First-principles data

monoclinic C4H10N2S4 [P2_1/c, No. 14], at 8 GPa / r2SCAN+D3(BJ) / ⟨d_NN⟩: 1.213 Å / shortest bond length from H to its first coordination sphere: 1.019 Å / longest center-to-vertex distance in the H coordination polyhedron: 1.084 Å
orthorhombic Nb3Mo5 [Imm2, No. 44] / PET-OMAD-S (machine-learned potential) / frequency of the lowest Γ-point optical mode (negative values denote imaginary frequencies): 102.0 1/cm
trigonal Fe2Co [P-3m1, No. 164] / r2SCAN meta-GGA / net magnetization: 2.45 μB per atom
Mg3RuPd2InGa2 [Amm2] / BEEF-vdW / density of states within about 0.2 eV of the Fermi energy: 0.373 states/eV per atom
tetragonal Ni9PdSn2 [P4/mmm, No. 123] / MACE-MPA-0 (machine-learned potential) / E_f: -0.10 eV atom⁻¹
tetragonal Mn2PtPdNi2 [P4/mmm, No. 123] / rev-vdW-DF2 / E_f: -0.03 eV atom⁻¹
Pb3Fe2O4Cl2 [I4/mmm] / GGA-PBEsol / frequency of the lowest Γ-point optical mode (negative values denote imaginary frequencies): 37.92 1/cm
Ti4SiC3 MAX phase / PET-OMAD-S (machine-learned potential) / second-order elastic constant C44: 164.6 GPa / isotropic Poisson ratio (VRH): 0.215 / isotropic aggregate V_P: 8.941 km/s / transverse elastic wave velocity in the polycrystal: 5.389 km/s / Debye temperature (elastic): 790.6 K
monoclinic CoPd3In2 [Cm, No. 8], lattice parameters set to CoCu3In2 values / GGA-PBEsol / density of states within about 0.4 eV of the Fermi energy: 0.726 states/eV per atom / degree of spin polarisation around E_F: -45.11 % / maximum site-projected spin moment: 1.271 Bohr magnetons
tetragonal BaMgCu [P4/nmm, No. 129] / GGA-PBEsol / frequency of the lowest Γ-point optical mode (negative values denote imaginary frequencies): 49.71 1/cm
LaCuP [P63/mmc] / HSE06 hybrid DFT / theoretical bandgap: 0.00 eV
rhombohedral CaZrN2 [R-3m, No. 166] / GGA-PBEsol / volume per atom: 13.0 Å³ per atom
tetragonal Mg2ZnSe2Te [I-4m2, No. 119], applied [100]–[001] shear of +3.38% / HSE06 hybrid DFT / theoretical bandgap: 2.48 eV
trigonal HgZnSi2O6 [P3m1, No. 156] / DFT-LDA (remark: doubtful: it includes the strain energy of another functional's geometry) / E_f: -1.72 eV atom⁻¹
triclinic C16H11N3 [P-1, No. 2] / non-SCC DFTB+LJ (tight binding) / theoretical minimum vertical band gap: 2.493 eV
tetragonal Mg2Zr2Mn [I4/mmm, No. 139], -3% [110] uniaxial strain / CHGNet 0.3.0 (machine-learned potential) / volume per atom: 20.4 Å³ per atom
orthorhombic Hg2Cd2S3Se [Pmm2, No. 25] / HSE06 hybrid DFT / strong-absorption onset (α = 10 μm⁻¹): 2.757 eV / reflectivity at 589 nm: 18.73 % / real part of the complex refractive index at 589 nm: 2.498 / optical extinction coefficient at a wavelength of 589 nm: 0.245 / real part of the complex refractive index at 193 nm: 2.563 / optical extinction coefficient at a wavelength of 193 nm: 1.359
rhombohedral CsBiSe2 [R3m, No. 160] / HSE06 hybrid DFT / theoretical bandgap: 1.54 eV
HgGaSbS [R3m] / HSE06 hybrid DFT (remark: doubtful: the gap is so narrow that the bands may be inverted) / hole effective mass m_h* harmonically averaged over directions: 0.093 m_e
monoclinic C2H6Zn [P2_1/c, No. 14], at 8 GPa / DFT-LDA / volume per atom: 6.5 Å³ per atom
triclinic ordered RhAl0.625Ga0.375 [P1, No. 1], P1 atomic arrangement with 50% mixed pairs / vdW-DF3-opt1 (remark: doubtful: it includes the strain energy of another functional's geometry) / E_f: -0.79 eV atom⁻¹
tetragonal MgSn5O6 [P4mm, No. 99], +2% biaxial strain in (001), no Poisson relaxation / r2SCAN+D3(BJ) / theoretical minimum vertical band gap: 1.703 eV
tetragonal Nb3Ir2 [P4/mmm, No. 123] / LAK / density of states within about 0.2 eV of the Fermi energy: 0.888 states/eV per atom
C12H24N2S2 [P-1], at 3 GPa / HSE06+D3(BJ) (remark: doubtful: the cell isn't fully relaxed) / volume per atom: 7.5 Å³ per atom